DFT results

According to r2SCAN meta-GGA, hexagonal Sc$_{5}$MgBi$_{3}$ (#193) has a site moments (Mg) of 0.12 μB and a site moments (Bi) of -0.06 μB.
According to r²SCAN+U, cubic Na$_{6}$NiF$_{8}$ (#225) has a site moments (Ni) of 1.74 μB.
According to r2SCAN meta-GGA, elpasolite Rb$_{2}$NaGdF$_{6}$ has a site moments (Gd) of 6.83 μB.
At the r2SCAN meta-GGA level, cubic NbFe$_{5}$ (#216) shows a site moments (Nb) of -0.81 μB.